| formula | symmetry | system | functional | result |
|---|---|---|---|---|
| NiCu2 | P-3m1 | - | r²SCAN+rVV10 | density of states within about 0.2 eV of the Fermi level 0.560 states/eV per atom; mean Fermi velocity 5.041 10⁵ m/s |
| BaScAgS2Se | Cmcm | (110) surface, 3.8 Å film | r2SCAN meta-GGA | computed smallest direct gap 1.296 eV |
| tetragonal TiVW intermetallic | P4/nmm | (100) facet, 9.3 Å thick | DFT (PBEsol) | density of states within about 0.2 eV of the Fermi level 1.157 states/eV per atom |
| Tl2AlGaSe4 | I-42m | - | PBEsol+D3 | mean electron mass 0.30 m_e |
| monoclinic Cu2InSeS2 (010) | Cc | 11.6 Å thick | r2SCAN meta-GGA | mean distance to the nearest neighbour 2.297 Å; distance between the film's outermost nuclei 10.07 Å; shortest distance between two atoms 2.188 Å |
| Ba2CoAgN | P4/mmm | B substituting for N, 1 in 6 | r²SCAN+SOC | density of states within about 0.4 eV of the Fermi level 0.524 states/eV per atom |
| monoclinic Mg6ZnGa intermetallic | C2/m | - | r2SCAN meta-GGA | lattice constant a 6.376 Å; lattice constant b 8.160 Å; lattice constant c 6.977 Å |
| Cs3Au2Br | P4/mmm | (110) surface, 11.9 Å film | HSE06 hybrid DFT | mean distance to the nearest neighbour 3.720 Å; distance between the film's outermost nuclei 9.249 Å; shortest distance between two atoms 3.702 Å |